crystal	space group	theory	remark	mean electron mass [m_e]
calcium scandate	Fd-3m, #227	GGA-PBEsol	-	0.84
MgMnCu4Si2S8	Pm, #6	r2SCAN meta-GGA	doubtful	1.65
RaSrSe2	R-3m, #166	SOGGA	-	0.39
BaSiS3	C2/m, #12	r2SCAN meta-GGA	-	0.74
Y2H2O2SeS	Pm, #6	mBEEF	-	2.07
ordered Mg0.4Zn0.6Se0.4Te0.6	R3m, #160	MGGAC	-	0.26
Li4HgN2	R-3m	vdW-DF2	-	0.58
CsBrCl2	R-3m	DFT-LDA	-	0.74
Sr2SnPbO6	Cm, #8	r2SCAN meta-GGA	-	0.38
HgAl2Te4	I-4	GGA-PBEsol	doubtful	0.27
Li2RaSnSe4	I-42m, #121	PBEsol+SOC	-	0.46
BaSnBiTaO6	Cm, #8	r2SCAN+rVV10	-	0.67
Cd3BeSeTe3	Pmm2	GGA-PBEsol	-	0.09
NaSrZnBi	F-43m, #216	r2SCAN meta-GGA	-	0.22
CsKPdSi2	P-6m2, #187	GGA-PBEsol	-	0.34
In3AlGa2P5Bi	Cm, #8	r2SCAN meta-GGA	doubtful: the gap is so narrow that the bands may be inverted	0.07
CaCu2SiO4	I-42m, #121	HSEsol	-	0.40
ordered Rb0.5K0.5TlAg2Te2	C2/m, #12	r2SCAN meta-GGA	-	0.10
ordered Hf0.25Zr0.75Cl2	R3m, #160	BEEF-vdW	-	0.82
ordered Ga0.6Al0.4As0.8Sb0.2	R3m, #160	TM	doubtful: the cell isn't fully relaxed	0.07
RbBeAs	P-6m2, #187	mTASK	-	0.48
ordered Ga0.4Sc0.6N	C2/m, #12	r2SCAN meta-GGA	-	0.42
ordered In0.25Al0.75P0.5Sb0.5	Cm, #8	r2SCAN meta-GGA	-	0.31
B6As3PSb2	P1, #1	optB86b-vdW	-	0.30
ordered Cs1.5Rb0.5AuP	Pm, #6	vdW-DF-cx	-	0.42
CsCuClBr	Cmcm	GGA-PBEsol	-	0.31
Pb2HfSnO6	R3	GGA-PBEsol	doubtful: two programs disagree under PBEsol	1.16
InScO3	R3c	SOGGA	-	0.38
Sr2PtSe	P4/mmm	r2SCAN meta-GGA	doubtful: two programs disagree under PBEsol	0.21
ordered SnSi0.25Ge0.75Se3	P1, #1	DFT-LDA	-	0.70
CsNa2BiBr6	R3, #146	GGA-PBEsol	-	1.07
Ba2SrLu4O9	R3, #146	mBEEF	-	0.47